Simulation summary

orthorhombic titanium disilicide [Cmcm], 0.2 at% Si above stoichiometry
functional: r²SCAN + dilute-defect thermodynamics
remark: this method missed its lab check on diffusion in compounds; a lower path may exist
effective activation energy of Ti vacancy diffusion along the c axis at 300 °C (formation + migration): 4.30 eV
effective E$_a$ of diffusion by the divacancy mechanism at 300 °C, c direction, sum of formation and migration energies: 3.77 eV
effective activation energy of Ti interstitial diffusion along the c axis at 300 °C (formation + migration): 8.11 eV

tetragonal niobium monoarsenide [I4$_1$md], free-standing 0.69 nm thick (100) film, 4 layers of atoms, upper face decorated with ordered hydrogen adatoms (2.4 nm⁻²), J ∥ [001], T = 300 K
functional: PBEsol + non-self-consistent spin-orbit coupling on rescaled r²SCAN geometries
remark: not checked against measurements; a slightly lower magnetic state may exist; for the clean film: a slightly lower magnetic state may exist
ballistic conductance ratio G/G$_{clean}$ (same crystallographic direction): 1.19

amorphous SiBCN with 8% H (modelled as Si28B24N54C8H10), reaction Si-N + NH3 → Si-NH2 + H-N of one molecule with one Si-N bond, at one 1.84 Å bond picked for a low transition state and for a low product, with the attacked Si bonded to 4 N, and the leaving N to 3 Si at angles of 108° and 129° to the bond
functional: r²SCAN+rVV10
remark: this method missed its lab check on reaction energies; the glass is a bond-switching model; this glass's gap and easiest reactions may be those of defects
reaction free energy (25 °C, 1 bar of each gas): -1.13 eV
reaction free energy (400 °C, 1 bar of each gas): -0.50 eV
reaction free energy (900 °C, 1 bar of each gas): 0.30 eV

amorphous Si$_3$N$_4$ with 4.3 NH$_2$ and 4.3 NH per 100 Å² of surface, reaction N-H* + MoOF4 → N-MoOF3* + HF at a full inhibitor layer of acetylacetone (enol) (bound by Hacac + NH2* → C5H7O2* + NH3; 3.4 per nm²), less one molecule per cell,, 1.16 nm² surface unit cell
functional: rev-vdW-DF2//r²SCAN+rVV10
remark: not checked against measurements; its edge-sharing tetrahedra may be unusually reactive; one patch of a glass that a learned potential made; the slab has a lower form
transition-state energy relative to the separated reactants: 0.75 eV
activation barrier relative to the adsorbed state: 1.82 eV
ΔE$_{TS}$, inhibited minus uninhibited surface, each at its best site: 1.34 eV
ΔE$_r$ for non-interacting reactants going to non-interacting products: 0.10 eV